- HfZrO4 [Pc], F on O's site next to interstitial H, polar orthorhombic phase, Hf and Zr in alternate (001) planes, charge +1, spin 1/2, on the O site with 1 Hf and 2 Zr at a mean 2.11 Å, about C1 symmetry, nucleus: F with 2 Zr at 2.20 to 2.30 Å, 1 Hf at 2.25 Å and 1 O at 2.46 Å, part of the defect, 2.2 Å from the atom with the most spin: DFT-HSE06 (remark: this charge is never the stable one; in a test radical the isotropic part was over 25% off the all-electron value) isotropic ¹⁹F hyperfine coupling constant -3.71 MHz, anisotropic hf coupling A_aniso of ¹⁹F (A∥ = A_iso + 2A_aniso) 7.60 MHz
- InGaZnO4 in the amorphous state, O atom (bonded to 1 In, 1 Ga and 1 Zn; 3.12 Å from the defect) at an O vacancy (charge 0; the missing O was bonded to 1 In and 3 Zn; nearest metals In at 1.6 Å, Zn at 1.8 Å, Zn at 2.2 Å, Zn at 2.6 Å and In at 3.2 Å): HSE06 on r2SCAN geometries (remark: such values missed their lab check; a learned potential made the glass) ¹⁷O C_Q 4.93 MHz